First-principles data

At the transition-state theory on r2SCAN-D4//ωB97M-V level, the gas-phase reaction TaH5 + NH3 → TaH4(NH2) + H2 (remark: not checked against measurements; the reactants first form a complex; the barrier from the reactants' complex may be much higher; at the collision or kT/h limit) shows a lg(k′/s⁻¹) at 200 °C and 100 Pa coreactant partial pressure, pseudo-first-order of 7.0 and a lg(k′/s⁻¹) at 300 °C and 100 Pa coreactant partial pressure, pseudo-first-order of 6.9. At the transition-state theory on HSE06-D3(BJ)//r2SCAN+rVV10 level, the etch step (*O)3SiH + HF(g) + H2O(g) → (*O)2SiHF + *OH + H2O(g) (HF breaking the Si-O back bond, with H2O as the proton's relay) on OH-terminated SiO2(101) (α-cristobalite, single silanols, 4.9 OH nm⁻²) (simulation cell of 1.63 nm²) (remark: r2SCAN+rVV10 missed its lab check on barriers; the products lie above the transition state) shows a common logarithm of the rate coefficient in s⁻¹ for crossing the barrier from the adsorbed state at 25 °C of -8.6, a common logarithm of the rate coefficient in s⁻¹ for crossing the barrier from the adsorbed state at 250 °C of 0.0 and a common logarithm of the rate coefficient in s⁻¹ for crossing the barrier from the adsorbed state at 600 °C of 4.5. At the HSE level, N on O's site in monoclinic ZrO2 in P21/c (charge 0, spin 1/2, on the O site with 3 Zr at a mean 2.09 Å, about C1 symmetry, nucleus: Zr with 6 O at 2.05 to 2.27 Å and 1 N at 2.12 Å, 2.12 Å from the atom with the most spin) (remark: this charge is never the stable one; the isotropic part is numerically unsure by about 3 MHz; the isotropic part lacks core polarization) shows a ⁹¹Zr principal hyperfine coupling constant of smallest magnitude of 11.6 MHz, a ⁹¹Zr hyperfine interaction tensor eigenvalue of second-largest magnitude of 13.8 MHz and a largest-magnitude principal value of the ⁹¹Zr hyperfine tensor of 14.9 MHz. According to PBEsol ΔSCF on r2SCAN+rVV10 geometries, a Pt atom (bonded to 8 C) of intact adsorbed Pt(MeCp)Me3 on pristine α-Al2O3(0001) (surface concentration Γ = 0.73 nm⁻²) (remark: not checked against measurements; less sure for a transition metal in a compound) has a core-level Pt 4f7/2 binding-energy shift (relative to Pt bonded to 8 C in gaseous Pt(MeCp)Me3) of 0.11 eV. According to GGA-PBEsol, C on a Si site at the Σ5 (210)[001] symmetric tilt grain boundary of CaF2-type NiSi2 (solute concentration at the boundary of 1 atom/1.30 nm²) (remark: not checked against measurements; the solute relaxes over 1 Å off that site) has a segregation energy at the most stable site, relative to a substitutional site in bulk NiSi2 (negative = favorable segregation) of -2.18 eV. According to r2SCAN+rVV10, one H2O molecule in a-Si4O5N2 (most favorable site in one cell, center to nearest glass atom 2.26 Å before insertion, shortest contact after insertion 2.05 Å for H–O, no thermal motion) (remark: a learned potential made the glass; for the intact gas, which may also react with the glass) has a 7th highest harmonic eigenfrequency of the guest with the glass immobilised of 300 cm⁻¹, a 8th highest harmonic eigenfrequency of the guest with the glass immobilised of 280 cm⁻¹ and a 9th highest harmonic eigenfrequency of the guest with the glass immobilised of 190 cm⁻¹. According to ωB97M-V/SMD//B3LYP-D4, the first transition state in the aqueous cleavage of the Si-Si bond of SiH2(OH)-SiH2F (a cluster model of silicon) by OH⁻ (3 further explicit waters, etchant at 1 mol/L, associative path; at this point: Si-O forms and H transfer) has a Wiberg bond index of the Si–Si bond to the leaving group of 0.93, an intrinsic atomic orbital partial charge on the central silicon atom of 0.85 e, a net atomic charge of the leaving Si from IAO population analysis of 0.86 e and a Si-O Wiberg bond order (forming bond) of 0.13. According to HSE, substitutional W on the Pb site (WPb) in tetragonal PbTiO3 (remark: spin-orbit coupling matters here, and is left out; less sure for a partly filled d or f shell; the host's gap is unsure) has a charge-state transition level (4+/3+) referenced to the VBM of 1.06 eV, a charge-state transition level (4+/3+) under the CBM of 2.09 eV, a charge-state transition level (3+/2+) referenced to the VBM of 1.94 eV and a charge-state transition level (3+/2+) under the CBM of 1.21 eV. At the r2SCAN+rVV10 level, a single oxygen atom on the (110) face of tungsten shows a nearest-neighbour distance to W at the saddle point for the most facile hop of 1.94 Å, a perpendicular height at the transition state for the most favourable hop, referenced to the clean surface's highest atom of 1.39 Å, a Bader charge at the saddle point of the lowest-barrier hop of -1.10 e and an adatom spin moment magnitude (Hirshfeld) at the lowest-barrier hopping saddle point of 0.00 μB. At the optB88-vdW//r2SCAN+rVV10 level, the reaction N-H* + Ru(EtCp)(NC4H4) → N-Ru(NC4H4)* + EtCpH (Ru(EtCp)(NC4H4) = (ethylcyclopentadienyl)(pyrrolyl)ruthenium) on AlN(0001) surface terminated by NH2 on three quarters of the top Al and by NH3 on the remaining quarter (A = 1.00 nm² per cell) (remark: not checked against measurements; a structure isn't fully relaxed; the polar slab has an unscreened field) shows an E(separated products) − E(separated reactants) of 2.16 eV and an energy of desorption of the volatile product of 2.64 eV. According to r²SCAN, near-interfacial oxygen vacancy in the SiO2/Si(001) system (1.5 Å from interface 2 in a-SiO2, coordinated by 2 Si) (remark: one site in one model; shallow levels aren't counted) has a defect charge stable across the Si bandgap of 0.00 e. According to r2SCAN+rVV10, a 3-atom Cu cluster on Ru(0001), with a full layer of H in fcc hollows (unreacted on the surface) (remark: this method missed its lab check) has an energy of the heaped or upright form less the flat-lying form of 0.93 eV.